First-principles data

Crystal & Space group & System & Method & Remark & Result \\
\hline
Ca₃Mg₄Sc & P4/mmm, tetragonal & - & DFT-LDA & - & DOS near E_F (about ±0.4 eV) 0.920 states/eV per atom \\
MoNbTaW & F-43m, cubic & - & DFT (PBEsol) & - & minimum optical phonon frequency ω_min at the Γ point (imaginary modes negative) 175.1 cm^-1 \\
Hf₂NiSi₃ & Fmmm, orthorhombic & - & HISS & - & DOS near E_F (about ±0.4 eV) 0.181 states/eV per atom \\
NiPd₂Rh₂ & Cm, monoclinic & - & optPBE-vdW & doubtful: it includes the strain energy of another functional's geometry & formation energy referenced to the I4/m phases of Rh₄Ni and Pd₄Ni 57.43 meV per atom \\
HfNbCN & P3m1 & (11-20) surface, 6.2 Å film & r2SCAN meta-GGA & - & DOS near E_F (about ±0.2 eV) 0.528 states/eV per atom \\
AsFLaRh(100) & P4/nmm, tetragonal & slab thickness = 12.0 Å & HSE06 hybrid DFT & doubtful: the average over energy may be far from the value at the Fermi level itself, and can even change the other way & DOS near E_F (about ±0.2 eV) 0.208 states/eV per atom \\
Ba2Ga3Si & Fmmm & - & DFT (PBEsol) & - & DOS near E_F (about ±0.4 eV) 0.524 states/eV per atom \\
BiLa₂SbTe₂ & P-4m2, tetragonal & neutral interstitial Te, 24-atom cell, μ_i = μ_i(pure element) & DFT (PBEsol) & doubtful & defect formation enthalpy ΔH_f 3.4 eV \\
CoGeY & P4/nmm, tetragonal & neutral Co antisite on the Y site, supercell of 24 atoms & r²SCAN+rVV10 & - & DOS near E_F (about ±0.4 eV) 0.665 states/eV per atom; spin polarization near the Fermi level 2.12 %; net μ_spin per cell 5.488 μB; maximum local spin moment 2.107 μB \\
Cu₂Pt(11-20) & P-3m1, trigonal & slab thickness = 6.7 Å & DFT (PBEsol) & - & DOS near E_F (about ±0.2 eV) 0.552 states/eV per atom \\
BaSb₂Zn₂ & P4/nmm, tetragonal & - & HSE06 hybrid DFT & doubtful: it includes the strain energy of another functional's geometry & heat of formation -0.5 eV atom⁻¹ \\
KInO2 & R-3m & Zn substituting for In, 1 in 7 & PBEsol+D3(BJ) & doubtful: it includes the strain energy of another functional's geometry & substitutional energy 2.8 eV \\
Au₇Zn & Fm-3m, cubic & substitutional In on the Zn site, on 1 of 4 sublattice sites & MS-B86bl & - & DOS near E_F (about ±0.4 eV) 0.315 states/eV per atom \\
AgCa₃Mg₂ & P4/mmm, tetragonal & - & DFT (PBEsol) & - & V/N 28 Å^3/atom \\
RaBiO2I & Cmcm & - & DFT (PBEsol) & without LO-TO splitting & highest-frequency Γ mode without LO–TO splitting 512 cm^-1 \\
AsBa₂BiCd(110) & Cmc2₁, orthorhombic & slab thickness = 4.6 Å & r2SCAN meta-GGA & - & CBM depth below vacuum 1.8 eV \\
Ge₂Pd₃RuSi₂ & Pm, monoclinic & - & optPBE-vdW & - & V/N 16 Å^3/atom \\
FKO₆Te₃ & R-3, rhombohedral & substitutional Rb on the K site, on 1 of 4 sublattice sites & r²SCAN+D4+SOC & - & substitutional energy 0.0 eV \\
CrNi₅P & P4/mmm, tetragonal & - & PBEsol+DMFT & - & maximum PM-phase persistent d-shell moment 3.266 μB; instantaneous d-shell moment (maximum over sites) 3.584 μB \\
CuSeY₂ & R-3m, rhombohedral & neutral vacant Cu site, 28-atom cell, μ_i = μ_i(pure element) & PET-MAD-S 1.6 (machine-learned potential) & - & defect formation enthalpy ΔH_f 0.3 eV \\
Cl₂Cs₂F₄Hf & C2/m, monoclinic & neutral vacant Cl site, 36-atom cell, μ_i = μ_i(pure element) & SevenNet-0 (machine-learned potential) & - & defect formation enthalpy ΔH_f 2.7 eV \\
Ag₂BaSb₂(110) & P4/nmm, tetragonal & slab thickness = 7.2 Å & r2SCAN meta-GGA & - & E_surf 0.6 J/m^2 \\
Hf4ZnN3 & P63/mmc & Mg substituting for Zn, 1 in 6 & DFT (PBEsol) & - & DOS near E_F (about ±0.4 eV) 0.356 states/eV per atom \\
ordered GaP₀.₇₅Sb₀.₂₅ & Amm2, orthorhombic & substitutional Bi on the Sb site, on 1 of 4 sublattice sites & DD-RSH-CAM+SOC & - & theoretical largest energy gap near the Fermi level 0.454 eV; theoretical highest occupied to lowest unoccupied eigenvalue gap 0.454 eV \\